DFT results

PdCuZnAl [P4mm, No. 99], Li dopant on a Zn site (Li<sub>Zn</sub>), 1 in 8; r2SCAN+SOC; energy of substitution: -0.16 eV